Calculated properties

[r2SCAN molecular dynamics] structurally reorganized variant of NH2- and NH-bearing amorphous Si3N4, one impact of a neutral 25 eV H atom, normal incidence, impact parameters 1.12 Å to N (4.2 Å deep) and 0.41 Å to Si (5.2 Å deep), slab at 0 K, depth measured from the topmost host atom, positive inward (remark: one trajectory, not a mean; a learned potential made the glass): net potential-energy increase ΔEp after 5.6 fs = 0.13 eV, net potential-energy increase ΔEp after 6.5 fs = 0.93 eV, net potential-energy increase ΔEp after 8.5 fs = 18.14 eV, net potential-energy increase ΔEp after 13.1 fs = 3.09 eV, net potential-energy increase ΔEp after 20 fs = 3.59 eV, net potential-energy increase ΔEp after 26.2 fs = 7.40 eV
[r2SCAN molecular dynamics] rearranged form of amorphous SiO2 with F, one impact of a neutral 50 eV Ar atom, incident along the normal, on a line that passes 0.81 Å from F at the top and 1.47 Å from Si 1.3 Å below the top, slab at 0 K, depths below the host's highest atom, negative above it (remark: the total energy wasn't well conserved; one trajectory, not a mean; a learned potential made the glass): net potential-energy increase ΔEp after 24.6 fs = 4.81 eV, net potential-energy increase ΔEp after 31.2 fs = 6.26 eV, net potential-energy increase ΔEp after 67.4 fs = 19.07 eV, net potential-energy increase ΔEp after 187.8 fs = 22.63 eV, net potential-energy increase ΔEp after 421.1 fs = 13.65 eV, net potential-energy increase ΔEp after 670.5 fs = 8.69 eV
[r2SCAN molecular dynamics] fluorinated monoclinic HfO2(-111), with 18.3 F per nm², then modified (O replaced by 2 F: 2.3 per nm²), recoil ejection of HfF2 from the surface, T = 0 K, supercell area 1.31 nm², one trajectory following a 10.04 eV outward normal recoil of the whole HfF2 species, with its Hf atom 1.52 Å deeper than the topmost atom and 5 Hf–F bonds to the surface (remark: may be off, as the trajectory didn't conserve energy well): net potential-energy increase ΔEp after 231.67 fs = 5.48 eV, net potential-energy increase ΔEp after 292.24 fs = 4.36 eV, net potential-energy increase ΔEp after 370.09 fs = 5.87 eV
[r2SCAN molecular dynamics] F-modified Si(100) (13.5 F nm⁻² added to the bare p(2×2) buckled-dimer reconstruction), one impact of a neutral 15 eV Ar atom, perpendicular impact on a slab at 0 K, lateral offsets of 0.72 Å from F lying 1.0 Å above the uppermost host atom and 1.81 Å from Si lying 0.2 Å below it, depth positive below that atom (remark: one trajectory, not a mean): net potential-energy increase ΔEp after 320.1 fs = 6.25 eV
[r2SCAN molecular dynamics] clean (100)-oriented copper surface, recoil ejection of Cu from the surface, kick 25° from the outward normal at a random open azimuth to the outermost Cu atom with 8 Cu-Cu bonds to the surface, 1.01 nm² cell at 0 K, single trajectory after a 6.872 eV recoil (remark: may be off, as the trajectory didn't conserve energy well): net potential-energy increase ΔEp after 12.98 fs = 0.54 eV, net potential-energy increase ΔEp after 25.57 fs = 1.28 eV, net potential-energy increase ΔEp after 38.93 fs = 1.91 eV, net potential-energy increase ΔEp after 55.57 fs = 2.59 eV, net potential-energy increase ΔEp after 73.52 fs = 3.21 eV, net potential-energy increase ΔEp after 92.99 fs = 3.73 eV
[r2SCAN molecular dynamics] initially clean Mo(110) surface with H at a coverage of 14.3 × 10¹⁴ cm⁻², recoil ejection of H from the surface, individual trajectory of hydrogen recoiling perpendicularly outward from the very top of the slab, initial kinetic energy 3.303 eV, 3 H–Mo bonds to the surface, 0 K, 0.84 nm² cell: net potential-energy increase ΔEp after 2.2 fs = 0.54 eV, net potential-energy increase ΔEp after 4.77 fs = 1.59 eV, net potential-energy increase ΔEp after 8.28 fs = 2.55 eV, net potential-energy increase ΔEp after 12.55 fs = 2.88 eV, net potential-energy increase ΔEp after 21.03 fs = 3.07 eV
[r2SCAN molecular dynamics] clean (110)-oriented tungsten surface, one impact of a neutral 75 eV Ar atom, normal incidence, aimed 0.1 Å from the center of the widest gap in the top layer, impact parameters 1.57 and 1.73 Å to two top-layer W atoms, slab temperature 0 K, depth measured from the topmost host atom (negative above it) (remark: one trajectory, not a mean): net potential-energy increase ΔEp after 22.2 fs = 27.44 eV, net potential-energy increase ΔEp after 26.7 fs = 27.27 eV, net potential-energy increase ΔEp after 31.5 fs = 51.53 eV, net potential-energy increase ΔEp after 74.8 fs = 33.08 eV, net potential-energy increase ΔEp after 183.5 fs = 43.64 eV, net potential-energy increase ΔEp after 248.4 fs = 37.65 eV
[r2SCAN molecular dynamics] bare TiN(100), one impact of a neutral 25 eV F atom, incident along the normal, aimed at a point 0.1 Å from the highest Ti atom, on a line that passes 0.10 Å from Ti 0.2 Å below the top and 0.10 Å from N 2.2 Å below the top, slab at 0 K, depths below the host's highest atom, negative above it (remark: one trajectory, not a mean): net potential-energy increase ΔEp after 0.5 fs = -2.93 eV, net potential-energy increase ΔEp after 4.2 fs = -3.97 eV, net potential-energy increase ΔEp after 7.9 fs = -4.81 eV, net potential-energy increase ΔEp after 12.5 fs = 16.55 eV, net potential-energy increase ΔEp after 13.3 fs = 19.25 eV, net potential-energy increase ΔEp after 21.5 fs = 1.28 eV
[r2SCAN molecular dynamics] initially clean Ru(0001) surface with S at a coverage of 1.3 × 10¹⁴ cm⁻², recoil ejection of S from the surface, individual trajectory of sulfur recoiling perpendicularly outward from the very top of the slab, initial kinetic energy 6.482 eV, 3 S–Ru bonds to the surface, 0 K, 0.76 nm² cell: net potential-energy increase ΔEp after 8.76 fs = 1.25 eV, net potential-energy increase ΔEp after 19.39 fs = 3.28 eV, net potential-energy increase ΔEp after 33.94 fs = 4.82 eV, net potential-energy increase ΔEp after 51.18 fs = 5.38 eV, net potential-energy increase ΔEp after 80.8 fs = 5.81 eV
[r2SCAN molecular dynamics] rearranged form of amorphous Al2O3 with F, one impact of a neutral 15 eV Ar atom, incident along the normal, on a line that passes 1.32 Å from F 0.7 Å above the top and 1.45 Å from Al 0.5 Å below the top, slab at 0 K, depths below the host's highest atom, negative above it (remark: one trajectory, not a mean; a learned potential made the glass): net potential-energy increase ΔEp after 232.2 fs = 4.27 eV
[r2SCAN molecular dynamics] initially clean Al(111) surface with F at a coverage of 7.3 × 10¹⁴ cm⁻², recoil ejection of AlF from the surface, T = 0 K, supercell area 0.83 nm², one trajectory following a 9.413 eV outward normal recoil of the whole AlF species, with its Al atom 1.58 Å deeper than the topmost atom and 3 Al–F bonds to the surface: net potential-energy increase ΔEp after 8.52 fs = 1.70 eV, net potential-energy increase ΔEp after 19.58 fs = 4.43 eV, net potential-energy increase ΔEp after 32.18 fs = 6.18 eV, net potential-energy increase ΔEp after 53.89 fs = 4.77 eV, net potential-energy increase ΔEp after 78.13 fs = 6.33 eV, net potential-energy increase ΔEp after 104.22 fs = 5.27 eV